DFT results

compound & space group & system & theory & remark & result \\
\hline
Tl2In2SbTe3 & Imm2 & - & r2SCAN & doubtful: it includes the strain energy of another functional's geometry & E_form -0.24 eV/atom \\
NbCsCl3 & P63/mmc & - & r2SCAN & - & mean Nb-site bond distance (CN = 6) 2.587 Å \\
GaAlCoY & Cmc21 & - & r2SCAN & - & DOS near EF (about ±0.2 eV) 0.718 states/eV per atom \\
In12Mn & Im-3 & - & MS-PBEl & - & net spin moment 0.31 Bohr magnetons per atom \\
Al3InP4 & Amm2 & +2% biaxial strain parallel to (100) & LDA & - & calculated minimum direct energy gap 1.208 eV \\
Ge2TeSe & P4/mmm & +0.5% uniaxial strain parallel to [110] & r2SCAN+rVV10 & - & volume 24.3 Å³/atom \\
TaYN2O & Pmc21 & under an applied pressure of 20 GPa & PBEsol & - & me* 0.37 m0 \\
CaRb2Br2I2 & I4/mmm & - & PET-MAD-S 1.6 (machine-learned potential) & without LO-TO splitting & highest-frequency Γ mode without LO–TO splitting 228 cm-1 \\
AlCsS2 & C2/c & -0.75% uniaxial strain parallel to [010] & HSE06 & - & volume 31.8 Å³/atom \\
CaRh3Ga2 & P6/mmm & - & HSE06 & - & C33 247.2 GPa; C44 75.91 GPa; Voigt-Reuss-Hill Poisson ratio ν_VRH 0.298; aggregate compressional wave velocity VP 5.299 km/s; shear sound speed (polycrystalline) 2.842 km/s; θD from elastic constants 366.6 K \\
C3H9In & P42/n & at 3 GPa & LDA & - & harmonic mean of the directional hole effective masses 1.229 m0 \\
AlHf3As & Cmcm & - & PBEsol & - & bulk elastic modulus 117 GPa \\